Computed values

1. C7Si6Sn (No. 160), +3% (0001) biaxial strain, out-of-plane dimension fixed: r2SCAN effective mass of electrons 0.39 mₑ
2. Ge2Te5Y2 (No. 164): rev-vdW-DF2 effective mass of electrons 0.20 mₑ
3. LaZrNO2 (Pmma): r2SCAN effective mass of electrons 0.55 mₑ
4. ordered Ba0.5Sr0.5TiO3 (No. 123), +1% axial strain in the [110] direction: PBE effective mass of electrons 0.60 mₑ
5. bismuth trichloride (No. 176): PBE effective mass of electrons 0.75 mₑ
6. RbAu (Pm-3m): PBE effective mass of electrons 0.27 mₑ
7. ordered Mg0.5Cd0.25Zn0.25O (No. 6): LDA effective mass of electrons 0.22 mₑ
8. ordered Hf0.5Zr0.25Ti0.25O2 (No. 121): r2SCAN effective mass of electrons 2.76 mₑ
9. calcium fluoride (No. 225): rev-vdW-DF2 effective mass of electrons 0.55 mₑ
10. CdS2SeZn2 (No. 156), (0001) in-plane biaxial strain of -2.4%: PBE+D3(BJ) effective mass of electrons 0.13 mₑ
11. B4 magnesia, (11-20) in-plane biaxial strain of +3%: PBE effective mass of electrons 0.34 mₑ
12. SSeSn (No. 12), +1% axial strain in the [010] direction: PBE effective mass of electrons 0.34 mₑ